When the Au-Cu-Sn compound AuCuSn2 (space group Imm2, #44) is calculated with DFT-PBE, the average DOS within approximately ±0.2 eV of the Fermi level is 0.335 states/eV per atom.

We ran DFT (r2SCAN) on C substituting for N in TaN (space group P-3m1) (under -1.5% of biaxial strain in the (0001) plane, 1 in 18) and found that its average DOS within approximately ±0.4 eV of the Fermi level is 0.208 states/eV per atom.

We ran PBE+D3 on the (100) surface of Li2AgCd (space group F-43m) (9.2 Å film) (remark: doubtful: it includes the strain energy of another functional's geometry) and found that its surface energy per unit area is 1.04 J/m^2.

When a neutral In vacancy in YSc2InN4 (space group I-4m2) (32-atom cell) is calculated with DFT-PBEsol (remark: doubtful), the net μ_spin per cell is 0.365 Bohr magnetons and the maximum atom-resolved spin moment is 0.071 Bohr magnetons.